Ta3C4 (Immm, No. 71) was studied in DFT-PBEsol (remark: doubtful: the cell's symmetry or starting geometry may have kept it from a lower structure), where its DOS near EF (about ±0.2 eV) equals 0.381 states/eV per atom. PtPdNiSi3 (Pm) was studied in DFT-HSE06 (remark: doubtful: it includes the strain energy of another functional's geometry), where its formation energy from the elements equals -0.58 eV per atom. Within DFT-r2SCAN, Cr3B4 (Immm) (-2.4% uniaxial strain along [001]) is found to have a longest Cr–X distance (X = first-shell neighbor) of 2.301 Å and an average lateral strain of 0.575 %. Within r²SCAN+D3(BJ), C22H12S4 (P-1, No. 2) (remark: doubtful: the cell isn't fully relaxed) is found to have a reciprocal of the direction-averaged inverse hole effective mass of 3.885 m_e. Co4CuNiAl2 (Cmmm) was studied in DFT-PBEsol, where its total magnetic moment per atom equals 0.59 Bohr magnetons per atom. MoW3Te8 (Imm2, No. 44) (biaxially strained by +2% in the (010) plane) was studied in LAK (remark: doubtful), where its reciprocal of the direction-averaged inverse hole effective mass equals 1.093 m_e. CaRuC (P4/nmm, No. 129) (under 6 GPa pressure) was studied in DFT-HSE06, where its V/N equals 17.3 Å³ per atom. CaAg2PbSSe3 (P1) was studied in MACE-MPA-0 (machine-learned potential), where its formation energy from the elements equals -0.57 eV per atom. Within GW (G0W0@r²SCAN), In2GaAl2P5 (I-4m2, No. 119) is found to have a computed smallest direct gap of 2.331 eV. Within SevenNet-0 (machine-learned potential), Zn4S2SeTe (P4/mmm, No. 123) (remark: without LO-TO splitting) is found to have a highest optical phonon frequency at Γ of 187 1/cm. Within DFT-PBEsol, CrPt2In (P4/mmm, No. 123) is found to have a formation energy from the elements of -0.25 eV per atom. SnGe5Te6 (P2/m) was studied in DFT-r2SCAN, where its length of lattice vector a equals 7.408 Å, its b lattice parameter equals 4.260 Å, its lattice constant c equals 10.47 Å, its theoretical density equals 6.268 g cm⁻³, its average nearest-neighbor distance equals 2.991 Å and its lattice parameter β (conventional cell) equals 90.13 °. Within DFT-r2SCAN, VNi2Si (P21/m) (at 5 GPa) is found to have a V/N of 11.2 Å³ per atom. Zr6CBi (R-3) (on the lattice of Zr6CSb) was studied in DFT (LDA), where its DOS near EF (about ±0.2 eV) equals 0.780 states/eV per atom. Within PET-OMat-S (machine-learned potential), FePd2Ni (I4/mmm) is found to have an elastic constant C44 of 106.6 GPa, a ν (Hill average) of 0.268, a longitudinal sound velocity vl (polycrystalline) of 4.851 km s⁻¹, a polycrystalline transverse sound velocity of 2.733 km s⁻¹ and a Debye temperature from elastic wave velocities of 380.3 K. Within DFT-HSE06, PbCu3O4 (Pc, No. 7) is found to have a total magnetic moment per atom of 0.24 Bohr magnetons per atom.